Simulation summary

* rhombohedral Bi1 O3 Sc1 (R3c, no. 161): DD-r2SCANH with spin-orbit coupling calculated bandgap 4.36 eV
* tetragonal Al1 Co2 (P4/mmm, no. 123): r2SCAN cell volume per atom 11.4 Å³/atom
* monoclinic O8 Te2 Zr1 (C2/c, no. 15): HSE06 calculated E_g (direct) 3.45 eV
* rhombohedral Al1 As1 Ga1 P1 (R3m, no. 160), temperature: 300: HSE06 lattice contribution to the thermal conductivity at room temperature, maximum over all directions (Boltzmann transport, HSE06) 53.05 W/mK, Tr(κ_L)/3 of the isotope-pure crystal at room temperature from the phonon Boltzmann equation with HSE06 52.38 W/mK, fractional four-phonon scattering rate Γ_4/Γ_tot of heat-carrying phonons at room temperature from the HSE06 Boltzmann transport equation (BTE) 8.2 %, κ-weighted median phonon MFP (HSE06, BTE, 300 K) 290.2 nm, κ_lat (a axis, 300 K, HSE06 BTE) 53.05 W/mK, lattice thermal conductivity along the b axis at room temperature from the Boltzmann transport equation with HSE06 53.05 W/mK
* MgCd2O3 (P-3m1), temperature: 300, bands: hse06, carriers: holes, doping: 19: strained cells' levels (r2SCAN, without spin-orbit coupling) deformation potential E_def of the valence band 0.7 eV
* monoclinic Ge2 In2 O7 (C2/m, no. 12), temperature: 300, grain: 20: Boltzmann equation in r2SCAN average phonon linewidth-to-frequency ratio at room temperature from the Boltzmann transport equation with r2SCAN 12.09 %
* (110) tetragonal Ge3 W5 surface (I4/mcm, no. 140): r2SCAN surface formation energy 1.49 J/m^2
* tetragonal Be2 Cu1 Ga1 Te4 (I-4, no. 82): HSE06 magnetization M 0.00 μB per atom
* C-type AlP3O9: r2SCAN elastic shear modulus 65 GPa, Young's modulus (Y) 149 GPa
* In5SnSb3Te (P1): r2SCAN+rVV10 Λ_50 at room temperature (phonon BTE, r2SCAN) 158.5 nm, four-phonon (4ph) share of scattering among the phonons responsible for heat transport at room temperature from the Peierls–Boltzmann equation in r2SCAN 18.5 %, increase in lattice thermal conductivity on isotopic purification at room temperature (dispersion-corrected r2SCAN) 0.46 %
* tetragonal Fe3 H1 Ni4 (I4/mmm, no. 139): r2SCAN maximum local magnetic moment 2.98 μ_B, J_s 1.62 T, unsigned degree of spin polarisation at E_F 45 %, energy by which FM order is favored over the best competing order 23 meV per magnetic atom
* PbMn2O6 (P-31m): Boltzmann equation in the hybrid HSE06 relative weight of the Wigner coherence term in κ_lat at room temperature (BTE with the HSE06 hybrid functional) 1.00 %, HSE06 average phonon linewidth-to-frequency ratio at room temperature 0.8 %